Simulation summary

crystal & symmetry & system & functional & result \\
\hline
Eu$_{6}$Pd$_{6}$P$_{17}$ & I-43m, No. 217 & - & PBE+U & E$_{form}$ -0.74 eV atom⁻¹ \\
Mn$_{2}$CoPt & P4/mmm, No. 123 & same cell size and shape as Mn$_{2}$CoNi & WC & computed band gap 0.00 eV \\
Sr6V3FeO14 & Amm2 & - & PBE+U & max. atomic spin moment m$_{s}$ 4.260 μ_B \\
HfSSe & P3m1 & - & PBE+D3(BJ) & V/N 22.9 Å³/atom \\